Computed values

At the HSE06 hybrid DFT level, calcium aluminum phosphide (CaAl2P2) [#166] (constrained to the CaAl2As2 lattice) shows a calculated smallest direct gap of 1.765 eV.

According to HSE06 hybrid DFT, beryllium copper aluminum telluride (Be2CuAlTe4) [#121] (1.5 GPa) has a calculated smallest direct gap of 2.434 eV.